First-principles data

* Pt4La3 (R-3): DFT (r2SCAN) rms vibrational amplitude of lanthanum along a single axis at T = 298 K 0.103 Å, rms vibrational amplitude of platinum along a single axis at T = 298 K 0.116 Å
* Ni2SiO4 (Pnma): r2SCAN+U rms vibrational amplitude of nickel along a single axis at T = 298 K 0.065 Å, rms vibrational amplitude of silicon along a single axis at T = 298 K 0.059 Å, rms vibrational amplitude of oxygen along a single axis at T = 298 K 0.071 Å
* BaRu4Sb12 (Im-3): DFT (r2SCAN) rms vibrational amplitude of barium along a single axis at T = 298 K 0.097 Å, rms vibrational amplitude of ruthenium along a single axis at T = 298 K 0.066 Å, rms vibrational amplitude of antimony along a single axis at T = 298 K 0.076 Å
* Cu7Ge (Fm-3m): DFT (r2SCAN) rms vibrational amplitude of copper along a single axis at T = 298 K 0.086 Å, rms vibrational amplitude of germanium along a single axis at T = 298 K 0.083 Å
* ZnFe3C (R-3m): DFT (r2SCAN) rms vibrational amplitude of iron along a single axis at T = 298 K 0.070 Å, rms vibrational amplitude of zinc along a single axis at T = 298 K 0.081 Å, rms vibrational amplitude of carbon along a single axis at T = 298 K 0.063 Å
* VBaN2 (Cmce): DFT (r2SCAN) rms vibrational amplitude of barium along a single axis at T = 298 K 0.092 Å, rms vibrational amplitude of vanadium along a single axis at T = 298 K 0.075 Å, rms vibrational amplitude of nitrogen along a single axis at T = 298 K 0.099 Å
* VSb3P6O24 (P1): r2SCAN+U rms vibrational amplitude of vanadium along a single axis at T = 298 K 0.067 Å, rms vibrational amplitude of antimony along a single axis at T = 298 K 0.062 Å, rms vibrational amplitude of phosphorus along a single axis at T = 298 K 0.067 Å, rms vibrational amplitude of oxygen along a single axis at T = 298 K 0.100 Å
* La2Br5 (P2_1/m): r2SCAN+rVV10 rms vibrational amplitude of lanthanum along a single axis at T = 298 K 0.108 Å, rms vibrational amplitude of bromine along a single axis at T = 298 K 0.122 Å